zinc blende BP, interstitial As atom, in the q = +1 charge state by GGA-PBEsol (remark: from a small supercell, whose images affect the defect strongly) → 2nd shortest As-P interatomic distance around As 2.42 Å, As–P stretching force constant for the 2nd nearest P atom 6.9 eV/Å², 3rd to 4th shortest As–P interatomic distance 2.59 Å, radial force constant per pair for the 3rd to 4th shortest As–P distances 3.9 eV/Å²